Simulation summary

Calculations on a freestanding sheet of Cu1 O2 Sn1 with r2SCAN (remark: doubtful) yield a density of states within about 0.2 eV of the Fermi level of 0.222 states/eV per atom. Calculations on Cd1 S1 Se1 Sn1 in Pm, #6 ((001)-plane biaxial strain: -3%) with rev-vdW-DF2 yield a density of states within about 0.2 eV of the Fermi level of 0.146 states/eV per atom, an energy relative to the unstrained cell of 13.98 meV/atom and a mean in-plane stress, positive in tension of -3.658 GPa. Calculations on Ti3Ta2Rh4Cu in P4mm with PBEsol yield a density of states within about 0.2 eV of the Fermi level of 1.033 states/eV per atom. Calculations on WNbS2Se2 in P3m1 with PBE yield a density of states within about 0.2 eV of the Fermi level of 0.460 states/eV per atom. Calculations on Co2 Ni1 Si6 in P3̄m1, #164 ((0001)-plane biaxial strain: -1.5%) with WC yield a density of states within about 0.2 eV of the Fermi level of 0.214 states/eV per atom. Calculations on BaRu2P2 in I4/mmm with RPBE yield a density of states within about 0.2 eV of the Fermi level of 0.345 states/eV per atom. Calculations on NiAl in P-6m2 with r2SCAN yield a density of states within about 0.2 eV of the Fermi level of 0.358 states/eV per atom and a mean Fermi velocity of 6.519 10⁵ m/s. With PBE+D3(BJ), we obtain for Ti2 W3 in Fmmm, #69 ((010)-plane biaxial strain: -1.5%) a density of states within about 0.2 eV of the Fermi level of 1.075 states/eV per atom, an energy relative to the unstrained cell of 8.100 meV/atom and a mean in-plane stress, positive in tension of -5.700 GPa. Calculations on Al3 Cu1 Ni1 in P3m1, #156 with MS2 yield a density of states within about 0.2 eV of the Fermi level of 0.198 states/eV per atom. With PBEsol, we obtain for Mg1 O2 Pt1 in R3̄m, #166 a density of states within about 0.2 eV of the Fermi level of 0.913 states/eV per atom and a mean Fermi velocity of 2.631 10⁵ m/s. Calculations on Al2 Co1 in I4/mmm, #139 with LDA yield a density of states within about 0.2 eV of the Fermi level of 0.443 states/eV per atom and a mean Fermi velocity of 3.502 10⁵ m/s. Calculations on Al2 Cu1 Na1 O4 in P6̄m2, #187 with PBE (remark: doubtful) yield a density of states within about 0.2 eV of the Fermi level of 0.071 states/eV per atom. With TPSS, we obtain for rock-salt TiN in Fm-3m a density of states within about 0.2 eV of the Fermi level of 0.417 states/eV per atom and a mean Fermi velocity of 7.152 10⁵ m/s. With r2SCAN, we obtain for PNbO4 in Cmmm (remark: doubtful) a density of states within about 0.2 eV of the Fermi level of 0.051 states/eV per atom. Calculations on Ir2 Ni1 Pt1 Si4 in Pm, #6 (+2.4% [100] uniaxial strain, lateral dimensions fixed) with RPBE yield a density of states within about 0.2 eV of the Fermi level of 0.269 states/eV per atom. With RPBE, we obtain for Br6 Cs2 Hf1 Ti1 in P3̄m1, #164 a density of states within about 0.2 eV of the Fermi level of 0.155 states/eV per atom, a spin polarisation near the Fermi level of 7.78 % and a largest spin moment on one atom of 1.664 μB. With PBE, we obtain for CoPtGe2Si2 in R-3m a density of states within about 0.2 eV of the Fermi level of 0.231 states/eV per atom. With PBEsol, we obtain for Li3Ca3CdPb in R-3m a density of states within about 0.2 eV of the Fermi level of 0.769 states/eV per atom. Calculations on L12 TaCo3 in Pm-3m with PBE yield a density of states within about 0.2 eV of the Fermi level of 0.894 states/eV per atom and a mean Fermi velocity of 2.658 10⁵ m/s. Calculations on a freestanding sheet of Cu1 O1 (at the lattice parameters of SnO) with PBEsol yield a density of states within about 0.2 eV of the Fermi level of 0.430 states/eV per atom. With r2SCAN, we obtain for Co3 Fe1 in Pm3̄m, #221 (at the lattice parameters of Pt₃Fe) a density of states within about 0.2 eV of the Fermi level of 0.926 states/eV per atom, a mean Fermi velocity of 3.353 10⁵ m/s, a spin polarisation near the Fermi level of -62.04 % and a largest spin moment on one atom of 3.256 μB. With PBEsol, we obtain for Ge2 Hf1 Si2 Ta1 in C2, #5 a density of states within about 0.2 eV of the Fermi level of 0.282 states/eV per atom. Calculations on Ag2CoAl in P4/mmm (at 2 GPa) with PBEsol (remark: doubtful) yield a density of states within about 0.2 eV of the Fermi level of 0.575 states/eV per atom. With PW91, we obtain for Ir1 Ni2 Si4 Ti1 in Pm, #6 a density of states within about 0.2 eV of the Fermi level of 0.318 states/eV per atom. With BLYP, we obtain for N5 Ti3 Zr2 in R3̄m, #166 (under 4.5 GPa) a density of states within about 0.2 eV of the Fermi level of 0.393 states/eV per atom. Calculations on Cr1 Hf1 N3 Zr1 in I4mm, #107 with WC yield a density of states within about 0.2 eV of the Fermi level of 0.307 states/eV per atom, a spin polarisation near the Fermi level of 4.42 % and a largest spin moment on one atom of 2.822 μB. Calculations on Co3 Ge2 in P6̄m2, #187 (-0.75% [0001] uniaxial strain) with optB88-vdW yield a density of states within about 0.2 eV of the Fermi level of 0.861 states/eV per atom, a spin polarisation near the Fermi level of -24.58 % and a largest spin moment on one atom of 0.760 μB. With r2SCAN, we obtain for TaW4Nb3 in Cmmm a density of states within about 0.2 eV of the Fermi level of 0.675 states/eV per atom. With LDA, we obtain for hcp Ag in P63/mmc (started as hcp) a density of states within about 0.2 eV of the Fermi level of 0.286 states/eV per atom and a mean Fermi velocity of 12.91 10⁵ m/s. With LDA, we obtain for ZrTi2N3 in Immm a density of states within about 0.2 eV of the Fermi level of 0.422 states/eV per atom. Calculations on face-centered cubic Pb with PBE yield a density of states within about 0.2 eV of the Fermi level of 0.521 states/eV per atom, a mean Fermi velocity of 13.57 10⁵ m/s, a shear modulus (Hill average) of 10.53 GPa, a Young's modulus (Hill average) of 29.05 GPa, an elastic constant C11 of 47.45 GPa and an elastic constant C12 of 36.47 GPa. Experiment gives Pb (Fm-3m) a shear modulus of 5.59 GPa (fcc), a Young's modulus of 15.7 GPa (polycrystal, rolled), a C11 of 49.5 GPa (single crystal, 298 K, adiabatic) and a C12 of 39 GPa (fcc). With BLYP, we obtain for Ag3 Al2 In3 in P6̄m2, #187 (remark: doubtful: it relaxed to a cell whose proportions differ from the given one's by over 8%) a density of states within about 0.2 eV of the Fermi level of 0.421 states/eV per atom.